Crystal, Space group, Case, Method, Remark, Result
gas-phase electron-impact dissociative ionization GeCl₃(NiPr₂) + e⁻ → Cl⁺ + GeCl₂(NiPr₂) + 2e⁻, -, -, PBE0-D3(BJ)//ωB97X-D3(BJ), not checked against measurements, thermochemical reaction threshold ΔE(0 K) 16.68 eV
NH2 adsorbed on bare W(110), -, "coverage 0.88 per nm², intact", RPA@PBEsol//r2SCAN+rVV10, "not checked against measurements; at best metastable, as a reacted form is lower in r2SCAN+rVV10", E_ads (negative for stable adsorption) -3.68 eV
CH₂CF₂/Ir(111), -, -, detailed balance with unit sticking on RPBE//rev-vdW-DF2, the same calculation in rev-vdW-DF2 missed its lab check on binding energies, log10(k_d/s⁻¹) for desorption at 200 °C 11.9; log10(k_d/s⁻¹) for desorption at 300 °C 12.8; log10(k_d/s⁻¹) for desorption at 400 °C 13.4
monoclinic HfO2, P21/c, "Pd on Hf's site, net spin 1 μB at charge -1 and 0 μB at charge -2, in a metastable form at charge -1", HSE06, such values missed their lab check, "energy released on relaxing charge state -1 from the equilibrium geometry of charge state -2 to its own 1.00 eV; Huang–Rhys S of the final charge state -1 after a vertical transition at the geometry of charge state -2 46; ħΩ (charge -1, -1/-2 configuration coordinate) 17 meV; energy released on relaxing charge state -2 from the equilibrium geometry of charge state -1 to its own 1.70 eV; Huang–Rhys S of the final charge state -2 after a vertical transition at the geometry of charge state -1 68; ħΩ (charge -2, -1/-2 configuration coordinate) 22 meV"
"SiHCl3 adsorbed on fluorinated α-Al2O3(0001), with 15.3 bridging F per nm²", -, "coverage 0.73 per nm², intact", RPBE-D3//r2SCAN+rVV10, not checked against measurements, E_ads (negative for stable adsorption) -0.32 eV
interstitial O in a heterostructure of amorphous HfO₂ between TiN(001) electrodes, -, "3.2 Å deep in the electrode from interface 1, areal density 8.6×10¹³ cm⁻²", HSE06, one site in one model; only its sign was checked against measurements, electron injection barrier shift (positive = EWF increase) -0.01 eV
the reaction CNH* → CN* + H* on Al-terminated Al3Ta(110), -, -, harmonic transition-state theory on rev-vdW-DF2, this method missed its lab check on barriers, "log10 k_f(200 °C) in s⁻¹ 3.6; log10 k_f(300 °C) in s⁻¹ 5.3; log10 k_f(400 °C) in s⁻¹ 6.5; log10 of the reverse rate constant in s⁻¹ at 300 °C, per site at unit coverages 4.7"
Cl atom adsorbed on the clean Re(0001) surface, -, adsorbate loading of 0.95 per nm², r2SCAN+rVV10, -, closest bonding distance of adsorbate Cl to surface Re 2.50 Å
gaseous MoMeCl4, -, name: tetrachloro(methyl)molybdenum, ωB97M-V//ωB97X-D3(BJ), not checked against measurements, VIE 9.08 eV; adiabatic ionization potential with rearrangement of the cation 7.97 eV; vertical electron affinity (VEA) 3.38 eV; adiabatic electron affinity E_ea 3.88 eV; E(neutral) − E(anion) at the anion's equilibrium geometry 4.06 eV
cubic indium phosphide, F4̄3m, "under uniaxial tension along [210], all other stress components relaxed", r2SCAN, -, d(In–P) of the most stretched bond at tensile strain ε = 0% 2.558 Å; d(In–P) of the most stretched bond at tensile strain ε = 1% 2.563 Å; d(In–P) of the most stretched bond at tensile strain ε = 2.5% 2.572 Å; d(In–P) of the most stretched bond at tensile strain ε = 5% 2.589 Å; d(In–P) of the most stretched bond at tensile strain ε = 7.5% 2.609 Å; d(In–P) of the most stretched bond at tensile strain ε = 10% 2.631 Å
zinc-blende ZnS, F4̄3m, Sb_S, HSE06, the host's gap may be too narrow; not checked against measurements, (0/+) defect level above the top of the valence band 0.89 eV; donor ionization energy (0/+) 2.48 eV; acceptor ionization energy (-/0) 1.53 eV; (-/0) defect level below the bottom of the conduction band 1.85 eV
a-In₂O₃, -, "O atom (neighbours In at 2.08 Å (which has 5 O), In at 2.13 Å (5 O), In at 2.38 Å (6 O), In at 2.64 Å (6 O); 3.89 Å from the defect) at an O vacancy (charge 0; the missing O was bonded to 4 In; nearest metals In at 1.8 Å, In at 2.2 Å, In at 2.9 Å, In at 3.0 Å and In at 3.1 Å)", r2SCAN with a full core hole, such values missed their lab check; a learned potential made the glass; it may ionize in a larger cell; includes a lasting rearrangement of the glass, "O K-edge XANES onset shift (same atom, with defect minus without) 0.23 eV; O K-edge XAS centroid shift vs. the same atom in the defect-free structure 0.04 eV"